First-principles data

Formula	Theory	Result
film of ZnS(110) (F$\bar{4}$3m) on Cs$_{2}$SnCl$_{6}$(110) (Fm$\bar{3}$m)	r2SCAN+rVV10 with HSE06 band edges	barrier height for holes going from ZnS to Cs$_{2}$SnCl$_{6}$ 2.40 eV; barrier height for electrons going from Cs$_{2}$SnCl$_{6}$ to ZnS 1.89 eV
ZnO/Mg0.3125Zn0.6875O on ZnO(10−10)	HSE06 + spin-orbit coupling	barrier height for electrons going from ZnO to Mg$_{0.3125}$Zn$_{0.6875}$O 0.350 eV; calculated E$_{g}$(ZnO) 2.47 eV; calculated E$_{g}$(Mg$_{0.3125}$Zn$_{0.6875}$O) 3.12 eV